Computed values

4H-SiC (P63mc), S on C's site next to a vacancy of C, 4H polytype, charge +1, spin 1/2, on the hexagonal site of C and the quasi-cubic site of C, about Cs symmetry, nucleus: C with 4 Si at 1.85 to 1.89 Å, 1.89 Å from the atom with the most spin, mean of 2 alike by HSE06 => smallest-magnitude principal value of the ¹³C hyperfine tensor 4.16 MHz, principal ¹³C hyperfine coupling constant of intermediate magnitude 4.59 MHz, largest-magnitude principal component of the carbon-13 HFC tensor 10.4 MHz, part of the ¹³C hyperfine constant a_iso due to core-electron spin polarization -1.60 MHz
m-HfO2, complex formed by substitutional N on the O site and substitutional Ta on the Hf site (NO–TaHf), O site with Hf coordination number 3 and average bond distance 2.08 Å, supercell moment 1 μB for charge +3, 0 μB for charge +2, metastable atomic arrangement for charge +3 by HSE06 (remark: one charge is never the lowest (negative U); the pair isn't bound at some charges; such values missed their lab check) => full width at half maximum of the emission band at 0 K for electron capture at charge +3 0.57 eV
wurtzite CdS (P6₃mc) in which 1.39% of the S sites hold I, a dopant density of 2.8×10²⁰ cm⁻³, ordered neutral dopants, r2SCAN+rVV10 lattice parameters of the pristine host, spin-orbit coupling neglected by r2SCAN (remark: not checked against measurements) => ΔE_V on doping (host-core aligned) -0.013 eV, valence-band-edge spectral weight after doping 98 %, fraction of the valence band edge state on iodine 0.3 %, change in CBM energy due to doping, with the host atom cores as reference -0.013 eV, Bloch spectral weight of the CB edge 99 %, I character of the CBM 0.4 %
F/Si(100)-(2×1) (1 ML, one F per dimer atom), surface F atom (bonded to Si of the adsorbate; 0.1 Å above the adsorbate-free surface's top heavy atom) beside reacted Si2H6 (split into H4Si (with no bond to the surface) and FH2Si (with F from the slab, on Si)), adsorbed at an areal density of 0.85/nm² by r²SCAN on r²SCAN+rVV10 geometries (remark: other products may be lower) => ground-state Bader charge of F -0.85 e, Bader charge on F in the core-hole state, including the charge of the hole -0.04 e
wurtzite AlN (P63mc), interstitial O, net spin 1 μB at charge +1 and 0 μB at charge 0 by HISS (remark: the same atoms are lower as another defect) => offset ΔQ of the potential energy curve minima for charge states +1 and 0 2.69 amu^½ Å, maximum ionic displacement between the +1 and 0 charge states 0.40 Å
amorphous InGaZnO4 (cooled at 270 K/ps), O vacancy holding one H (charge 0; as H on metal; the missing O was bonded to 1 In, 1 Ga and 1 Zn; nearest metals Ga at 1.3 Å, Zn at 2.2 Å, In at 2.3 Å, In at 3.1 Å and Ga at 3.5 Å) by LAK on r²SCAN geometries (remark: not checked against measurements; a learned potential made the glass; it may ionize in a larger cell; this form is never the stable one in HSE06) => standard deviation of the complete electron paramagnetic resonance line shape from hyperfine coupling to indium, gallium and hydrogen nuclei 74.3 mT, standard deviation of the full EPR spectrum due to In, Ga and H hyperfine splittings excluding the largest-contributing nucleus 28.1 mT, PR_spin (fraction of cell, ≈170 atoms) 0.042
(101) face of alpha-cristobalite SiO2 carrying 4.9 hydroxyls per square nanometre as single silanols, C atom (in C13H17Hf; bonded to 3 H and C; one of 2 alike) of the adsorbed product of the step O-H* + Hf(MeCp)2Me(OMe) → O-Hf(MeCp)2Me* + MeOH, adsorbed at an areal density of 0.61/nm² by HSE06 ΔSCF on r²SCAN+rVV10 geometries (remark: not checked against measurements; the product may have lower forms) => core-level C 1s binding-energy shift (relative to C bonded to 3 H and C in gaseous Hf(MeCp)2Me(OMe)) -0.30 eV
3C-SiC crystal (F-43m) with 3.0×10²¹ beryllium atoms per cubic centimeter incorporated on 6.25% of its silicon sites, non-SOC calculation, ordered array of charge-neutral dopants, undoped r2SCAN cell parameters, dopant point group -43m by LAK on r²SCAN geometries (remark: not checked against measurements; another form is close in energy, and other methods may prefer it) => Fermi level position below the valence band maximum of the undoped host at the same hole concentration with a jellium background 0.434 eV
the reaction RhF* → Rh* + F* on Rh(111) precovered with 11.9 Zn per nm², 1.01 nm² cell by rev-vdW-DF2 (remark: this method missed its lab check on clean surfaces' barriers; the surface itself rearranges; the layer rearranges into a higher form than its reference, and a lower one may exist) => E_TS − E(separately adsorbed products) 0.29 eV
gas-phase oxidative addition WCp2 + HF → WHCp2F by transition-state theory with Eckart tunneling on PW6B95-D3(BJ)//ωB97X-D3(BJ) (remark: the same calculation in ωB97M-V missed its lab check on rates; needs a change of spin, so may be far slower; may be far slower at low pressure; a path in another spin may be far faster; strong spin-orbit coupling is left out) => log10 of the HPL rate coefficient (cm³ molecule⁻¹ s⁻¹) on the triplet PES at 100 °C -21.1, log10 of the HPL rate coefficient (cm³ molecule⁻¹ s⁻¹) on the triplet PES at 200 °C -19.3, log10 of the HPL rate coefficient (cm³ molecule⁻¹ s⁻¹) on the triplet PES at 300 °C -18.1, log10 of the HPL rate coefficient (cm³ molecule⁻¹ s⁻¹) on the triplet PES at 400 °C -17.2
a-InGaO (In:Ga = 3:1), O atom (bonded to 3 In and 1 Ga; 3.35 Å from the defect) at an O vacancy with one H 3.7 Å away (charge -1; as H on metal; the missing O was bonded to 2 In and 1 Ga; the metals nearest to the vacant site are In at 2.0 Å, In at 2.0 Å, In at 3.4 Å, In at 3.4 Å and In at 3.5 Å) by LAK on r²SCAN geometries (remark: such values missed their lab check; a learned potential made the glass; metals trap two of the electrons, and in HSE06 such forms are almost never as stable as charge +1) => ¹⁷O C_Q 1.69 MHz
aqueous conversion of [Zr(C6H8N3O2)(OH)3(H2O)] (capped octahedral, singlet, ligand bound by 1 amine N, 1 carboxyl O and 1 ring N, protonated at ring N) to [Zr(C6H8N3O2)(OH)3] (octahedral, singlet, ligand bound by 1 amine N, 1 carboxyl O and 1 ring N, protonated at ring N), balanced by liquid water; ligand, in any protonation state: L-histidinate by ωB97M-V/SMD//B3LYP-D4 with 12 explicit outer waters and a learned potential's vibrations (remark: not checked against measurements; unsure by about 10 kJ/mol) => standard Gibbs energy change (ΔG°, 25 °C) 23.0 kJ mol⁻¹
adsorbate-free wurtzite-structure ZnO(10-10), ordered monolayer of the thiol C6H5F9S (R-SH → RS* + H*, R = 1H,1H,2H,2H-perfluorohexyl, H* on a surface anion), 1.99 molecules/nm², 1 per cell by r²SCAN+rVV10 on rev-vdW-DF2 geometries (remark: this kind of calculation missed its lab check; such changes were mostly too negative) => change in work function after coating, taken as the vacuum-level step with band bending neglected -0.07 eV
a-InZnO (In:Zn = 1:2), O atom (bonded to 2 In and 2 Zn; 3.42 Å from the defect) at an O vacancy holding one H (charge -1; as H on metal; the missing O was bonded to 2 In and 2 Zn; nearest metals Zn at 1.9 Å, In at 2.1 Å, In at 2.3 Å, Zn at 2.7 Å and Zn at 3.2 Å) by LAK on r²SCAN geometries (remark: such values missed their lab check; a learned potential made the glass; it may ionize in a larger cell; metals trap two of the electrons, and in HSE06 such forms are almost never as stable as charge +1) => ¹⁷O C_Q 2.38 MHz
loss of one H atom from adsorbed Ir(CH2CHCH2)3 to the Ir(111) surface, leaving Ir(CH2CHCH2)2(CH2CHCH)* and H*, at a CO precoverage of 5.6 per nm², 1.61 nm² surface supercell by r²SCAN+rVV10//rev-vdW-DF2 (remark: the same calculation in rev-vdW-DF2 missed its lab check on clean surfaces' barriers; the barrier may be too high, as the path starts above the reactants' lowest state) => intrinsic activation energy of the surface step, from the adsorbed reactant 0.70 eV
TiSi2O6 in non-crystalline form, reaction Si-O + H2O → Si-OH + H-O of one molecule with one Si-O bond, at one 1.64 Å bond selected for low product energy, attacked Si coordinated by 4 O, leaving O by 1 Si and 1 Ti, Si–O–Ti angle 140° by r²SCAN on r²SCAN+rVV10 geometries (remark: the same calculation in r2SCAN+rVV10 missed its lab check on reaction energies; a learned potential made the glass; the search is unsure in glasses with a metal) => reaction energy relative to the gas-phase molecule and the pristine glass (negative = exothermic) -0.94 eV
RuCl4* + H* -> RuCl3* + HCl* on Al/Ru-terminated RuAl (110) by RPBE//rev-vdW-DF2 (remark: this method puts whole depositions too far uphill) => reaction energy E_rxn, non-interacting separate adsorbates 1.90 eV
free-standing (100) slab of polar orthorhombic (Pca21) HfO2 with 6 cation layers, polar axis along c, 1×2 supercell, clean surfaces, 2 Dy substituting for Hf in the second cation layer, 1 O vacancy, both per 51 Å² supercell by r²SCAN+rVV10 (remark: not checked against measurements) => mean bond-vector displacement upon doping in cation plane 1 from the face nearest the dopants 0.58 Å, mean bond-vector displacement upon doping in cation plane 2 from the face nearest the dopants 0.41 Å, mean bond-vector displacement upon doping in cation plane 3 from the face nearest the dopants 0.18 Å, mean bond-vector displacement upon doping in cation plane 4 from the face nearest the dopants 0.04 Å, mean bond-vector displacement upon doping in cation plane 5 from the face nearest the dopants 0.02 Å, mean bond-vector displacement upon doping in cation plane 6 from the face nearest the dopants 0.01 Å
gas-phase ligand exchange Pt(CH3)2(1,5-cyclooctadiene) + AlH(CH3)2 → PtH(CH3)(1,5-cyclooctadiene) + Al(CH3)3, cod: 1,5-cyclooctadiene by r²SCAN-D4//ωB97X-D3(BJ) (remark: not checked against measurements) => enthalpy change from reactants to products at 298 K -39.9 kJ mol⁻¹
amorphous In-Ga-Zn oxide (In:Ga:Zn = 1:1:2), Ga atom (bonded to 5 O; 3.72 Å from the defect) at interstitial H (charge -1; as a hydroxyl; nearest metals Zn at 2.4 Å, Zn at 2.5 Å, Zn at 2.6 Å, Zn at 2.7 Å and In at 2.8 Å) by r2SCAN (remark: not checked against measurements; a learned potential made the glass; it may ionize in a larger cell; metals trap two of the electrons, and in HSE06 such forms are almost never as stable as charge +1; without the cell's charged background, about 0.2 eV higher per unit of positive charge; with the core hole its sign may differ) => Ga 1s XPS binding energy shift (initial-state approximation) referenced to the mean of all Ga sites in the defect-free film 0.43 eV, ΔE_B(Ga 1s, initial state) with respect to the same site in the defect-free cell 0.01 eV
otherwise clean InN(11-20) surface, reaction H* + H* → H2(g) (recombinative desorption) at two bonded surface atoms (In-H and N-H), surface cell area 1.40 nm² by r²SCAN+rVV10 (remark: this method missed its lab check on barriers) => energy barrier 2.10 eV, reverse barrier from the adsorbed products 0.81 eV
Y diffusion along the [1-210] symmetric tilt boundary with a (10-12) boundary plane in hcp Ru by PBEsol (remark: the same calculation in r2SCAN missed its lab check) => migration energy of the substitutional yttrium–ruthenium vacancy complex along [1-210] 2.68 eV, migration energy of the substitutional yttrium–ruthenium vacancy complex along [10-1-1] 4.09 eV
reaction Hf(MeCp)2N* → Hf(MeCp)2* + N* on Hf/N-terminated HfN(100) by harmonic transition-state theory on r²SCAN+rVV10//rev-vdW-DF2 (remark: the same calculation in rev-vdW-DF2 missed its lab check on barriers; an adsorbate's ring lies on the surface, and has nearly left its metal; the barrier may be far too high, as the path may not begin at the reactant's lowest pose) => base-10 logarithm of the forward reaction rate constant in s⁻¹ at 200 °C -19.1, base-10 logarithm of the forward reaction rate constant in s⁻¹ at 300 °C -13.6, base-10 logarithm of the forward reaction rate constant in s⁻¹ at 400 °C -9.8
Al3Ru2 (I4/mmm, no. 139), vacancy-mediated migration of Ti, substitutional on the Al site, paired with V_Al by PBEsol on r²SCAN geometries (remark: not checked against measurements; a lower, disordered structure isn't counted) => binding energy of the solute–vacancy pair (positive values mean binding) -0.01 eV
Si0.5Ge0.5(100) slab with one Si-bound OH and one Ge-bound H per dimer, alternating between the two sides of the row, Cl atom (bonded to Si of the surface) of reacted Cl2 (split into Cl (on Ge) and Cl (on Si)), adsorbed at an areal density of 0.82/nm² by r²SCAN ΔSCF on r²SCAN+rVV10 geometries (remark: one random arrangement of the alloy; other products may be lower) => Cl 2p3/2 BE (vs. E_vac of the adsorbate-free surface, one-point calibration to experiment) 203.67 eV
AlIn3As4 (P-43m, no. 215), substitutional K on the In site (KIn), alloy with an ordered atomic arrangement by r²SCAN+rVV10 => potassium Bader net charge at a total defect charge of 0 0.75 e, potassium Bader net charge at a total defect charge of -2 0.73 e
O vacancy with added 2 F near the interface of HfO2/SiO2 on Si(001) (model 2), 0.0 Å into the silicon from its upper (001) interface with SiO2 (interface 1) by r2SCAN (remark: one site in one model; shallow levels aren't counted) => stable charge state throughout the Si band gap 0.00 e
near-interfacial O vacancy in the Al2O3/GaAs(001) heterostructure (As-terminated substrate), 2.5 Å into amorphous Al2O3 from interface 1, the upper As-terminated GaAs(001) face against Al2O3, site bonded to 3 Al by HISS (remark: one site in one model; one charge is only metastable; the same calculation in HSE06 missed its lab check) => thermodynamic charge-state transition energy (+1/0) from the valence band top of GaAs -0.57 eV
[Hf(C7H5O2)(OH)3(H2O)2] dissolved in water, distorted pentagonal bipyramidal, singlet, ligand bound by 2 carboxyl O; ligand, in any protonation state: benzoate by ωB97M-V/SMD//B3LYP-D4 with no outer waters => HOMO energy level (E_HOMO) -9.601 eV, E_LUMO (possibly a diffuse state) 0.411 eV, implicit-solvent free energy of solvation -165.9 kJ mol⁻¹, dipole moment 13.26 D
a-InGaO (In:Ga = 1:5), Ga atom (bonded to 5 O; 3.36 Å from the defect) at interstitial H (charge -1; as H on metal; nearest metals Ga at 1.5 Å, Ga at 2.2 Å, Ga at 2.6 Å, Ga at 3.2 Å and Ga at 3.3 Å) by r2SCAN (remark: not checked against measurements; a learned potential made the glass; usually not the lowest form at this charge; without the cell's charged background, about 0.2 eV higher per unit of positive charge; with the core hole its sign may differ) => Ga 1s XPS binding energy shift (initial-state approximation) referenced to the mean of all Ga sites in the defect-free film -0.16 eV, ΔE_B(Ga 1s, initial state) with respect to the same site in the defect-free cell 0.08 eV
the aqueous cleavage of the Si-As bond of SiH2(OH)-AsH2 (a cluster model of arsenic-doped silicon) by HF2⁻ with NH4⁺, 3 further explicit waters, etchant at 1 mol/L, its parts already together, associative path by B3LYP-D4/C-PCM (remark: this method missed its lab check) => ΔG at 25 °C from the lower to the upper of the two points defining the ωB97M-V barrier 55.9 kJ mol⁻¹
amorphous Ga-Zn oxide (Ga:Zn = 1:1), Ga atom (bonded to 5 O; 3.73 Å from the defect) at an O vacancy (charge 0; the missing O was bonded to 1 Ga and 2 Zn; nearest metals Ga at 1.5 Å, Zn at 1.6 Å, Zn at 1.7 Å, Zn at 3.5 Å and Zn at 3.6 Å) by r2SCAN (remark: not checked against measurements; a learned potential made the glass; with the core hole its sign may differ) => Ga 1s XPS binding energy shift (initial-state approximation) referenced to the mean of all Ga sites in the defect-free film -0.31 eV, ΔE_B(Ga 1s, initial state) with respect to the same site in the defect-free cell 0.03 eV